Computed values

MgAuAg3 (Cmcm) was studied in DFT-PBEsol, where its elastic Debye temperature equals 241.3 K.
Within PET-MAD-S 1.6 (machine-learned potential), Cs2AgBiI5Br (I4mm) is found to have an elastic Debye temperature of 121.3 K.
Ag3GeS4 (Pmn2_1) was studied in DFT-PBEsol, where its elastic Debye temperature equals 196.0 K.
Within DFT-PBEsol, ordered Mg0.25Cd0.25Zn0.5Te (R3m) is found to have an elastic Debye temperature of 191.4 K.